bare Co(0001) slab, reaction [C2H5O]* + HfCl4 → Cl* + [C2H5O]HfCl3 at a full inhibitor layer of ethanol (bound by EtOH → C2H5O* + ½ H2; 5.4 per nm²), less one molecule per cell,, supercell area of 1.47 nm² | rev-vdW-DF2//r2SCAN+rVV10 (remark: not checked against measurements; the reference layer relaxed to a lower form; the top may be a constrained point on the way into the layer) | TS energy relative to separated reactants: 0.10 eV
gas-phase dissociative electron attachment e⁻ + SnMe3(SiH3) → SnMe3⁻ + SiH3 | PBE0-D3(BJ)//ωB97X-D3(BJ) (remark: not checked against measurements) | reaction threshold energy from thermochemistry at 0 K: 1.34 eV
gaseous FeI2, name: iron diiodide | ωB97M-V//ωB97X-D3(BJ) | Fe 3d weight in the hole orbital created by vertical ionization: 100 % | RMS radius of the orbital vacated by vertical ionization: 0.8 angstrom
amorphous SiO2 surface with 4.1 OH groups per nm², band of the O-H stretch of OH bonded to Si (2 modes per cell) at the reacting site before the step O-H* + HfCl4 → O-HfCl3* + HCl, simulation cell of 1.5 nm² | r2SCAN+rVV10 (remark: such values missed their lab check in r2SCAN+rVV10; one small patch, and a learned potential made the glass) | harmonic frequency ω of the band's lowest-frequency mode: 3844 cm⁻¹ | ω_harm (highest mode of the band): 3851 cm⁻¹ | harmonic frequency (E ⊥ surface): 3850 cm⁻¹ | harmonic vibrational wavenumber for polarisation in the surface plane: 3845 cm⁻¹
Mo (molybdenum) (Im-3m) | PBEsol on rescaled r2SCAN geometries (remark: not checked against measurements) | bulk ballistic conductance per unit area along [111] at 300 K: 1.29 ×10¹⁵ S/m²
gaseous CoCl(CO)3, name: tricarbonylchlorocobalt | ωB97M-V without VV10//ωB97X-D3(BJ) (remark: a ground state's spin is unsure) | μ_tot: 4.41 D
C2H5* → CH3* + CH2* on Si-terminated PtSi(011) (b < a < c) | rev-vdW-DF2 | TS bond distance of the cleaving C–C bond: 2.19 angstrom | imaginary frequency of the transition state (magnitude, rigid slab): 679 cm⁻¹ | q_ads(TS), net Bader charge: -0.72 e | ZPE(TS) − ZPE(reactant state): -0.13 eV
bare W(110), reaction [C4H7O]* + Mo(PhEt)2 → [C4H7O]Mo(PhEt)* + PhEt (Mo(PhEt)2 = bis(ethylbenzene)molybdenum) at a full inhibitor layer of butanal (bound by butanal → C4H7O* + ½ H2; 4.0 per nm²), 1.48 nm² cell, gas at 10 Pa | transition-state theory on r2SCAN+rVV10 (remark: not checked against measurements; a structure isn't fully relaxed; from a constrained structure, not a true saddle; the separated products may be too high; with estimated vibrations) | base-10 logarithm of the per-site net rate in s⁻¹ at 150 °C, assuming no competing reactions: -16.4 | base-10 logarithm of the per-site net rate in s⁻¹ at 250 °C, assuming no competing reactions: -13.9 | base-10 logarithm of the per-site net rate in s⁻¹ at 350 °C, assuming no competing reactions: -12.1
amorphous InGaO_x (In/Ga = 3/1), In atom (bonded to 6 O; 3.62 Å from the defect) at an O vacancy holding one H (charge -1; as H on metal; the missing O was bonded to 3 In and 1 Ga; nearest metals Ga at 1.3 Å, In at 1.7 Å, In at 2.6 Å, In at 2.6 Å and In at 3.7 Å) | r2SCAN (remark: not checked against measurements; a learned potential made the glass; metals trap two of the electrons, and in HSE06 such forms are almost never as stable as charge +1; without the cell's charged background, about 0.2 eV higher per unit of positive charge; with the core hole its sign may differ) | initial-state chemical shift of the In 1s binding energy from its mean in the defect-free film: -0.17 eV | initial-state ΔBE(In 1s) vs. the same atom without the defect: 0.01 eV
θ-alumina (C2/m), vacancy on the Al sublattice, charge +2, spin 3/2, on the Al site with 4 O at a mean 1.77 Å, about C1 symmetry, nucleus: O with 3 Al at 1.79 to 1.93 Å, 4.73 Å from the atom with the most spin | HSE06 (remark: a lower, rearranged state exists; the state is in doubt; the ground state is unsure) | ¹⁷O A_iso: -14.8 MHz | anisotropic part b of the ¹⁷O hyperfine interaction (A∥ = a_iso + 2b): -24.9 MHz | ¹⁷O quadrupole coupling constant: -6.32 MHz | EFG asymmetry parameter η: 0.42 | site spin magnetisation (Voronoi-cell integration): 0.452 electrons | atomic s spin population ρs (PAW sphere): 0.009 electrons
gas-phase reaction Ti(C5Me5)(OMe)3 → Ti(OMe)3 + C5Me5 | PBE0-D3(BJ) (remark: not checked against measurements) | reaction enthalpy for bond cleavage at 298 K: 276.6 kJ/mol | reaction entropy at a temperature of 298 K and a pressure of 1 bar: 270 J/(mol K)
a-InGaZnO4 (cooling rate 270 K/ps), In atom (bonded to 6 O at 2.05 to 2.32 Å), melt-quench model no. 6, without defects | r2SCAN with semicore states (remark: such values missed their lab check, which had only other elements; a learned potential made the glass) | indium-115 quadrupolar coupling C_Q: 184 MHz
diffusion of the interstitial C along the Σ3 (111)[1-10] symmetric tilt grain boundary in CsCl-type RuAl | PBEsol (remark: not checked against measurements) | energy barrier to migration along [1-10]: 1.06 eV | energy barrier to migration along [11-2]: 1.06 eV | minimum migration barrier over directions, relative to the bulk value: -0.67 eV | migration barrier in the easiest direction minus the bulk's, plus the segregation energy: -0.40 eV
gas-phase reaction AlCl2(NEtMe) → AlCl(NEtMe) + Cl | a collision-limit estimate on r2SCAN-D4//PBE0-D3(BJ) (remark: not checked against measurements) | upper bound on log10(k∞/s⁻¹) at 200 °C: -36.7 | upper bound on log10(k∞/s⁻¹) at 300 °C: -27.4 | upper bound on log10(k∞/s⁻¹) at 400 °C: -20.8
TiN (titanium nitride) (Fm-3m), self-supporting film (orientation (111), thickness 0.37 nm), 3-layer slab, Ti-terminated on both sides | r2SCAN (remark: this method missed its lab check on elements' work functions; magnetic here, unlike the bulk, perhaps spuriously) | work function Φ: 4.55 eV
amorphous InZnO_x (In/Zn = 1/1), O atom (bonded to 3 In; 3.61 Å from the defect) at an O vacancy (charge +2; the missing O was bonded to 4 In; nearest metals In at 2.3 Å, In at 2.3 Å, In at 2.3 Å, In at 2.5 Å and In at 3.3 Å) | HSE06 on r2SCAN geometries (remark: such values missed their lab check; a learned potential made the glass; the structure isn't a minimum in HSE06; includes a lasting rearrangement of the glass) | ¹⁷O quadrupolar coupling constant C_Q: 4.35 MHz
dissociation of adsorbed H2 into 2 H adatoms on Rh(111) at a Cp coverage of 1.3 nm⁻², A = 1.57 nm² | rev-vdW-DF2 (remark: this method missed its lab check on clean surfaces' barriers; it may split as it lands) | forward activation barrier from the adsorbed reactant: 0.00 eV
Cp adsorbed on Al/Ni-terminated NiAl(110) precovered with 0.6 Ni(Cp) per nm², 1.64 nm² cell | r2SCAN+rVV10//rev-vdW-DF2 (remark: the same calculation in rev-vdW-DF2 missed its lab check on clean surfaces) | E_form using CH4 gas and H2 gas as references: 5.93 eV
gaseous PtOBr, name: bromooxoplatinum | ωB97M-V//ωB97X-D3(BJ) (remark: not checked against measurements) | negative-ion vertical detachment energy: 3.70 eV
amorphous In-Ga-Zn oxide (In:Ga:Zn = 5:1:3), Zn atom (bonded to 4 O and 1 H; to 4 O without the defect; 1.86 Å from the defect) at interstitial H (charge -1; as H on metal; nearest metals In at 1.8 Å, Zn at 1.9 Å, In at 2.7 Å, Zn at 2.8 Å and Zn at 3.6 Å) | r2SCAN (remark: such values missed their lab check; a learned potential made the glass; usually not the lowest form at this charge) | nuclear quadrupole coupling constant C_Q of ⁶⁷Zn: -10.8 MHz | EFG asymmetry parameter η: 0.26
gaseous VOBr, name: bromooxovanadium | B2GP-PLYP-D3(BJ)//ωB97X-D3(BJ) (remark: the singlet is spin-contaminated, so the true gap is probably about twice this) | electronic energy of the singlet state with respect to the triplet state: 0.33 eV
TiAl (P4/mmm) | r2SCAN (remark: run without spin, though r2SCAN would give the crystal moments) | lattice constant a: 2.812 angstrom | c: 4.065 angstrom
β-silicon nitride (P63/m), Pt atom occupying a Si lattice site | r2SCAN with HSE06 band edges (remark: a charge may not be stable; such peaks were too low in GaN) | vertical emission energy for radiative hole capture by the -2 state: 2.44 eV
TaAs (I41md), free-standing 1.17 nm thick (001) film, 8 atomic layers, unlike faces with the top one Ta-terminated, 300 K, current along the more conductive in-plane <100> axis | r2SCAN (remark: not checked against measurements; a lower magnetic state may have been missed; magnetic here, unlike the bulk, perhaps spuriously) | Sharvin conductance per unit width with EF shifted by -0.2 eV: 6.08 G₀/nm | Sharvin conductance per unit width with EF shifted by -0.1 eV: 4.97 G₀/nm | Sharvin conductance per unit width with EF shifted by +0.1 eV: 4.02 G₀/nm | Sharvin conductance per unit width with EF shifted by +0.2 eV: 3.94 G₀/nm